## monoclinic scandium(III) sulfide in #15, (010)-oriented surface, d_slab = 10.8 Å
r²SCAN+D3(BJ) results
surface energy: 0.70 J/m²

## hexagonal Nb2W5C7 in #187
PBEsol results
density of states within about 0.4 eV of the Fermi level: 0.349 states/eV per atom

## tetragonal TiNi4 in #87
HSE12s results
density of states within about 0.2 eV of the Fermi level: 0.789 states/eV per atom

## MgHgTe2 in I-42d, (110) surface, 11.4 Å film
r²SCAN results
ionization potential: 5.59 eV

## trigonal NaSrGaF6 in #149, O_F center, x_O = 5.56%
PBEsol results
net spin moment of the cell: 1 μB
largest spin moment on one atom: 0.806 μB

## tetragonal Zr2PdAl in #123, (110)-oriented surface, d_slab = 6.4 Å
HSE12s results
density of states within about 0.2 eV of the Fermi level: 0.626 states/eV per atom

## monoclinic AuSnAs in #5
optB88-vdW results
volume: 26.3 Å³ per atom

## tetragonal Au5Zn4Al in #123, (110)-oriented surface, d_slab = 4.5 Å
HISS results
remark: doubtful: it includes the strain energy of another functional's geometry
surface energy: 0.80 J/m²

## tetragonal RuPt5 in #123, (101)-oriented surface, d_slab = 8.0 Å
LDA (VWN) results
density of states within about 0.2 eV of the Fermi level: 1.527 states/eV per atom

## tetragonal MgPt9Al2 in #123
HSE06 results
density of states within about 0.4 eV of the Fermi level: 0.515 states/eV per atom

## rhombohedral Ga3B2NP4 in #160, (11-20)-oriented surface, d_slab = 3.4 Å
optPBE-vdW results
remark: doubtful: it includes the strain energy of another functional's geometry
surface energy: 0.60 J/m²

## monoclinic CdHgSTe in #6
HSEsol+SOC results
computed widest gap near the Fermi level: 0.265 eV
computed gap between filled and empty levels: 0.265 eV